Computed values

| Formula | Functional | Remark | Result |
|---|---|---|---|
| Au adatom on single-layer 1T-HfS2 | transition-state theory on HSE06//r2SCAN+rVV10 with r2SCAN+rVV10's prefactor | the same calculation in r2SCAN+rVV10 missed its lab check on barriers; the program warned about an electronic state; may depend on the cell and k-mesh; only a scale, as the barrier is under 3 kT | adatom hop rate per path along the easy diffusion direction at 25 °C 8.9e+11 s⁻¹; adatom hop rate per path along the easy diffusion direction at 100 °C 1.2e+12 s⁻¹; adatom hop rate per path along the easy diffusion direction at 250 °C 1.6e+12 s⁻¹; adatom hop rate per path along the easy diffusion direction at 400 °C 1.9e+12 s⁻¹ |
| a single Au adatom on bare RuO2(110) | transition-state theory on r2SCAN+rVV10 with rev-vdW-DF2's prefactor | this method missed its lab check on barriers; the slab's magnetism may be an artefact | adatom hop rate per path along the easy diffusion direction at 25 °C 5.1e+06 s⁻¹; adatom hop rate per path along the easy diffusion direction at 100 °C 6.5e+07 s⁻¹; adatom hop rate per path along the easy diffusion direction at 250 °C 1.2e+09 s⁻¹; adatom hop rate per path along the easy diffusion direction at 400 °C 5.9e+09 s⁻¹ |
| B monomer on Ni(111) | transition-state theory on r2SCAN+rVV10 with RPBE's prefactor | this method missed its lab check on barriers; the program warned about an electronic state | adatom hop rate per path along the easy diffusion direction at 25 °C 1.2e+09 s⁻¹; adatom hop rate per path along the easy diffusion direction at 100 °C 7.1e+09 s⁻¹; adatom hop rate per path along the easy diffusion direction at 250 °C 5.6e+10 s⁻¹; adatom hop rate per path along the easy diffusion direction at 400 °C 1.8e+11 s⁻¹ |
| single antimony adatom on the (111) surface of TiN with a full monolayer of oxygen where the next nitrogen layer would be | transition-state theory on r2SCAN+rVV10 | this method missed its lab check on barriers; an idealized termination | adatom hop rate per path along the easy diffusion direction at 25 °C 1.2e+07 s⁻¹; adatom hop rate per path along the easy diffusion direction at 100 °C 1.4e+08 s⁻¹; adatom hop rate per path along the easy diffusion direction at 250 °C 2.1e+09 s⁻¹; adatom hop rate per path along the easy diffusion direction at 400 °C 9.9e+09 s⁻¹ |
| a single W adatom on Pt(111) with a quarter monolayer of C | transition-state theory on RPBE with r2SCAN+rVV10's prefactor | not checked against measurements; the added element's arrangement is assumed | adatom hop rate per path along the easy diffusion direction at 25 °C 1.1e-10 s⁻¹; adatom hop rate per path along the easy diffusion direction at 100 °C 4.2e-06 s⁻¹; adatom hop rate per path along the easy diffusion direction at 250 °C 0.68 s⁻¹; adatom hop rate per path along the easy diffusion direction at 400 °C 520 s⁻¹ |
| single Ag adatom on monolayer h-BN under 3% of biaxial tension | transition-state theory on rev-vdW-DF2 | the same calculation in r2SCAN+rVV10 missed its lab check on barriers; the prefactor is assumed, and may be tenfold off; only a scale, as the barrier is under 3 kT | adatom hop rate per path along the easy diffusion direction at 25 °C 4.9e+12 s⁻¹; adatom hop rate per path along the easy diffusion direction at 100 °C 6.5e+12 s⁻¹; adatom hop rate per path along the easy diffusion direction at 250 °C 9.5e+12 s⁻¹; adatom hop rate per path along the easy diffusion direction at 400 °C 1.3e+13 s⁻¹ |
| single Cu adatom on Ta(110) with Bi in a quarter of its top layer | transition-state theory on PBEsol with r2SCAN+rVV10's prefactor | not checked against measurements; the adatom is metastable, as it's lower once it enters or rearranges the surface; probably depends on the cell's size; the added element's arrangement is assumed | adatom hop rate per path along the easy diffusion direction at 25 °C 0.036 s⁻¹; adatom hop rate per path along the easy diffusion direction at 100 °C 23 s⁻¹; adatom hop rate per path along the easy diffusion direction at 250 °C 36000 s⁻¹; adatom hop rate per path along the easy diffusion direction at 400 °C 2.2e+06 s⁻¹ |
| Rh monomer on Pd(111) | transition-state theory on RPBE with PBEsol's prefactor | the same calculation in r2SCAN+rVV10 missed its lab check on barriers; the slab's magnetism may be an artefact | adatom hop rate per path along the easy diffusion direction at 25 °C 6.1e+10 s⁻¹ |